DFT results

GeIn2MgN4 [I-42m] ((100)-plane biaxial strain: -1.5%) was studied in PBEsol, where its average volume per atom equals 13.4 Å³ per atom.
N2SeZr2 [P63/mmc] (P = 12 GPa) was studied in HISS, where its average volume per atom equals 14.2 Å³ per atom.
GaN4Sc3 [Pmmn] was studied in PET-OMAD-S (machine-learned potential), where its average volume per atom equals 10.7 Å³ per atom.
Within SevenNet-l3i5 (machine-learned potential), O16Sc7Sr4Y [Pm] is found to have an average volume per atom of 13.1 Å³ per atom.
Ti2V [P-3m1] was studied in PBEsol, where its average volume per atom equals 15.2 Å³ per atom.
Within r2SCAN+SOC, B3RbS5 [P1] is found to have an average volume per atom of 22.1 Å³ per atom.
Mg2SSe [R-3m] (-1% biaxial strain in the (0001) plane) was studied in MACE-MPA-0 (machine-learned potential), where its average volume per atom equals 19.0 Å³ per atom.
Al5AsSb4 [R3m] (at 1.5 GPa) was studied in PBEsol, where its average volume per atom equals 27.2 Å³ per atom.